Calculations on adsorbed C atom on CO-precovered Ru(0001), CO precoverage 3.9 × 10¹⁴ cm⁻² (lateral cell area: 1.02 nm²) with rev-vdW-DF2 yield a net QTAIM charge on the adsorbate of -0.61 e, an adsorption-induced work function change of 0.05 eV and an upper end of the adsorbate's harmonic vibrational spectrum of 579 1/cm.
With HSE06, we obtain for interstitial Fe in wurtzite GaN (P63mc) (charge +2, spin 2, about Cs symmetry, nucleus: Ga with 4 N at 1.93 to 1.99 Å, 3.91 Å from the atom with the most spin) a ⁶⁹Ga nuclear quadrupole coupling eQV_zz/h of 19.2 MHz, an asymmetry parameter of the electric-field-gradient (EFG) tensor of 0.14, a ∫(ρ↑ − ρ↓) dV over the atom's Voronoi cell of 0.015 electrons, a spin-up minus spin-down s occupation in the atom's PAW sphere of 0.004 electrons, a N_p↑ − N_p↓ in the atom's PAW sphere of 0.007 electrons and a d contribution to the site's PAW-sphere spin magnetisation of 0.003 electrons.
Calculations on the elementary step SiClN(CH3)2* + * → N(CH3)2* + SiCl* on Si-terminated TiSi2(111) in the C54 phase with harmonic transition-state theory on r2SCAN+rVV10//rev-vdW-DF2 (remark: the same calculation in rev-vdW-DF2 missed its lab check on barriers; a lower minimum than the products' lies just after the saddle) yield a log10 of the reverse rate constant in s⁻¹ at 300 °C, per site at unit coverages of 8.9.
Calculations on O-vacancy defect near the interface of an amorphous Al2O3 film on amorphous In3GaZn2O8 (2.2 Å into the amorphous Al2O3 from interface 1, total charge +2, reaction: H in the O vacancy + H on a nearby anion → the vacancy + H2) with r2SCAN + harmonic transition-state theory (remark: one path at one site in one model; the reactants have a lower arrangement; only H's modes are counted, with one too many at the saddle; no tunnelling; not checked against measurements) yield a k_H/k_D for the forward reaction at 125 °C of 1.9 and a k_H/k_D for the forward reaction at 400 °C of 1.4.
Calculations on HfCl4 adsorbed on a full inhibitor layer of acetylacetone (enol) (bound by Hacac + OH* → C5H7O2* + H2O; 2.0 per nm²) on amorphous TiO2 with 4.1 OH/nm² (slab cell with a surface area of 1.46 nm²) with transition-state theory on optB88-vdW//r2SCAN+rVV10 (remark: not checked against measurements; one patch of a glass that a learned potential made; with estimated vibrations) yield an E_a(molecular desorption, 250 °C) in the Arrhenius rate law of 1.88 eV, a base-10 logarithm of the rate constant for desorption of the intact molecule in s⁻¹ at 150 °C of -4.1, a base-10 logarithm of the rate constant for desorption of the intact molecule in s⁻¹ at 250 °C of 0.2 and a base-10 logarithm of the rate constant for desorption of the intact molecule in s⁻¹ at 350 °C of 3.1.
Calculations on the gas-phase dissociative electron attachment e⁻ + ZnMe(CH2SiMe3) → ZnMe + CH2SiMe3⁻ with PBE0-D3(BJ)//ωB97X-D3(BJ) (remark: not checked against measurements) yield a thermochemical onset at 0 K of 2.36 eV.
With r2SCAN-D4//ωB97X-D3(BJ), we obtain for the gas-phase dissociative electron attachment e⁻ + SiH3(OiPr) → SiH2(OiPr) + H⁻ (remark: not checked against measurements) a thermochemical onset at 0 K of 3.02 eV.
Calculations on a Zn atom (bonded to 5 O; 3.26 Å from the defect) at an O vacancy holding one H (charge +1; as H on metal; the missing O was bonded to 2 Ga and 2 Zn; nearest metals Ga at 1.8 Å, Ga at 1.9 Å, Zn at 2.6 Å, Zn at 3.3 Å and Zn at 3.6 Å) in low-density amorphous structure of InGaZnO4 at 5.24 grams per cubic centimetre with r2SCAN (remark: not checked against measurements; a learned potential made the glass; without the cell's charged background, about 0.2 eV higher per unit of positive charge; with the core hole its sign may differ) yield an initial-state contribution to the Zn 1s binding energy shift from the average over Zn atoms in the defect-free film of -0.31 eV and an initial-state Zn 1s core-level binding energy shift relative to the same atom in the defect-free structure of 0.02 eV.